First-principles data

ordered SrHf$_{0.75}$Ti$_{0.25}$O$_3$ (P$\bar{1}$) by Boltzmann equation in r²SCAN -> share of the lattice thermal conductivity that is tunnelling between modes at 300 K by the Boltzmann equation in r2SCAN 28.32 %, ratio of the best direction's lattice thermal conductivity to the worst's at 300 K by the Boltzmann equation in r2SCAN 1.09, lattice thermal conductivity in its worst direction at 300 K by the Boltzmann equation in r2SCAN 2.44 W/(m K), mean width of the phonons, as a share of their frequency, at 300 K by the Boltzmann equation in r2SCAN 3.95 %, mean lattice thermal conductivity at 300 K by the Boltzmann equation in r2SCAN 2.57 W/(m K), mean lattice thermal conductivity in r2SCAN at 300 K in grains of 20 nm 1.9 W/(m K)
Cu1 Ni9 O10 (P$\bar{1}$) by r²SCAN+U -> bulk modulus 209 GPa
Ac3 Zn8 (Immm) by r2SCAN -> volume 23.4 Å³/atom
Cd1 Ga1 La1 (C2/m) by phonons alone in PBEsol, at 300 K -> mean free path of electrons at 300 K 5.0 nm
Sc3 Se4 (Cmmm), (010) surface by r2SCAN -> work function 4.19 eV
TiNbO4 (Cmmm) by r²SCAN, intrinsic part, bands filled at 300 K (remark: without its moments) -> spin Hall conductivity in r2SCAN with the spin along its own flow 42 ħ/e S/cm, spin Hall conductivity in r2SCAN -26 ħ/e S/cm
Na1 P2 Sb1 Se6 (P2$_1$) by r²SCAN+rVV10 -> calculated band gap 1.91 eV
N5 Ti8 (P$\bar{4}$m2) by r2SCAN -> volume 11.5 Å³/atom
O5 Si1 V2 (I4$_1$/amd) by Boltzmann equation in the hybrid HSE06 -> share of the lattice thermal conductivity that is tunnelling between modes at 300 K by the Boltzmann equation in HSE06 5.82 %, mean width of the phonons, as a share of their frequency, at 300 K by the Boltzmann equation in HSE06 1.40 %
BaRh2Si9 (C2/c), temperature: 300, mass of: Ba, mass: 28.1 by Boltzmann equation in r²SCAN, with Ba's mass set to 28.1 -> share of the lattice thermal conductivity that is tunnelling between modes at 300 K by the Boltzmann equation in r2SCAN, with one element's mass changed 3.45 %, share of the heat-carrying phonons' scattering that is by four-phonon collisions at 300 K by the Boltzmann equation in r2SCAN, with one element's mass changed 3.4 %, free path beyond which half of the heat is carried at 300 K by the Boltzmann equation in r2SCAN, with one element's mass changed 78.1 nm, lattice thermal conductivity along a at 300 K by the Boltzmann equation in r2SCAN, with one element's mass changed 8.01 W/(m K), lattice thermal conductivity along b at 300 K by the Boltzmann equation in r2SCAN, with one element's mass changed 5.15 W/(m K), lattice thermal conductivity along c at 300 K by the Boltzmann equation in r2SCAN, with one element's mass changed 9.17 W/(m K)
Ga1 Hf5 Sn3 (P6$_3$/mcm) by r2SCAN -> formation energy -0.53 eV/atom
ordered In$_{0.75}$Ga$_{0.25}$P (I$\bar{4}$2m), temperature: 300 by Boltzmann equation in the hybrid HSE06 -> mean lattice thermal conductivity in HSE06 at 300 K 46.04 W/(m K), lattice thermal conductivity in its worst direction at 300 K by the Boltzmann equation in HSE06 44.88 W/(m K), ratio of the best direction's lattice thermal conductivity to the worst's at 300 K by the Boltzmann equation in HSE06 1.04, mean width of the phonons, as a share of their frequency, in HSE06 at 300 K 0.2 %, share of the lattice thermal conductivity that is tunnelling between modes at 300 K by the Boltzmann equation in HSE06 0.00 %
Ba5Nb4O15 (P-3m1) by Boltzmann equation in r²SCAN -> share of the lattice thermal conductivity that is tunnelling between modes at 300 K by the Boltzmann equation in r2SCAN 19.65 %, ratio of the lattice thermal conductivity in r2SCAN at 300 K in the best direction to that in the worst 1.44, lattice thermal conductivity in r2SCAN at 300 K in the worst direction 2.04 W/(m K), mean width of the phonons, as a share of their frequency, in r2SCAN at 300 K 2.8 %, mean lattice thermal conductivity at 300 K by the Boltzmann equation in r2SCAN 2.63 W/(m K)
LaCuOS (P4/nmm) by Boltzmann equation in the hybrid HSE06 -> mean width of the phonons, as a share of their frequency, at 300 K by the Boltzmann equation in HSE06 8.19 %
Sc2Si (Pnma) by PBEsol -> density 3.45 g/cm³, energy above competing phases 54 meV/atom, states at Fermi level 0.57 per eV per atom
Ta3Te2 (I4/mmm) by PBEsol -> logarithmic mean energy of the phonons that couple, with spin-orbit coupling 12.4 meV, London penetration depth without defects, with spin-orbit coupling 60 nm, coherence length without defects, with spin-orbit coupling 747 nm, product of λ and the phonons' mean square energy, with spin-orbit coupling 94 meV²
sodium telluride (Fm$\bar{3}$m), (111) surface by r2SCAN -> surface energy 0.22 J/m2
ZnGeAsP (I212121) by DD-r²SCANH with spin-orbit coupling -> excess of the least direct gap over the band gap by DD-r2SCANH 0.06 eV
double perovskite Ca$_2$InOsO$_6$ by HSE06 -> calculated least direct gap 2.42 eV, calculated band gap with spin-orbit coupling 2.25 eV
O8 Sr2 Ti3 (C2/m) by r²SCANh -> calculated band gap 4.19 eV
lithium aluminum selenide (Pna2$_1$), (120) surface by r2SCAN -> surface energy 0.52 J/m2
Ce1 O7 Pa2 (R$\bar{3}$m) by BSE on r²SCAN -> linear dichroism of the O K edge 0.58 Mb, depth of the O K edge's first peak under the conduction band by the Bethe-Salpeter equation 0.8 eV
antiperovskite Mg$_3$AsN (Pm$\bar{3}$m) by r²SCAN+rVV10 -> volume 14.8 Å³/atom
Hf1 In1 (R$\bar{3}$m) by r2SCAN -> net magnetic moment 0.00 μB/atom